Cr on Si's site in alpha-quartz SiO2 (P3221) (net spin 2 μB at charge 0 and 3 μB at charge -1) was studied in DD-r2SCAN, where its ε(0/-) − E_v equals 5.68 eV and its E_c − ε(0/-) equals 4.90 eV.
Within DD-RSH-CAM, Co substituting for Mg (Co_{Mg}) in magnesium aluminum oxide spinel (remark: less sure for a partly filled d or f shell; a charge may not be stable; the host's gap may be too wide; this method missed its lab check) is found to have an ε(0/-) − E_v of 9.19 eV and an E_c − ε(0/-) of 0.05 eV.
Within HSE06, a Sn–N defect pair (Sn_{Si}–N_{Si}) in elemental silicon-I (lowest-energy structure taken separately for each charge) is found to have an ε(0/-) − E_v of 0.95 eV, a pressure coefficient of ε(0/-1) − E_V of -9 meV/GPa and a pressure coefficient of the (0/-1) transition level relative to the conduction band, as depth below the CBM of -9 meV/GPa.
Within dielectric-dependent range-separated hybrid r2SCAN, a single Co atom adsorbed on a suspended 2H-WSe2 monolayer (remark: such values missed their lab check) is found to have an ε(+/0) − E_v of 1.39 eV, an E_c − ε(+/0) of 1.18 eV and a Fermi-level position of the +1/0 charge-state transition, with the vacuum level as zero of -4.37 eV.
As substituting for O (As_{O}) in α-tellurium(IV) oxide was studied in r2SCAN with HSE06 band edges (remark: the host's gap may be too narrow; this method missed its lab check), where its ε(3+/+) − E_v equals 2.17 eV, its E_c − ε(3+/+) equals 2.00 eV, its ε(+/-) − E_v equals 2.29 eV and its E_c − ε(+/-) equals 1.88 eV.
A vacancy–As defect pair (V_{Ga}–As_{N}) in wurtzite gallium(III) nitride (P63mc) (total magnetic moment 1 μB for q = -2 and 0 μB for q = -3) was studied in r2SCAN (remark: one charge would lose its carrier to a band; this method missed its lab check), where its ε(2-/3-) − E_v equals 2.53 eV and its E_c − ε(2-/3-) equals -0.17 eV.
The Mo interstitial (Mo_{i}) in ordered InAs0.25P0.75 (P-43m) (alloy with ordered site occupancies) was studied in HSE06 (remark: a lower state may be missing; less sure for a partly filled d or f shell; a charge may not be stable; this method missed its lab check), where its ε(+/0) − E_v equals 0.96 eV and its E_c − ε(+/0) equals 0.19 eV.
Li substituting for Si (Li_{Si}) in 3C-carborundum was studied in HSE06 (remark: a charge may not be stable), where its ε(2-/3-) − E_v equals 2.16 eV and its E_c − ε(2-/3-) equals 0.06 eV.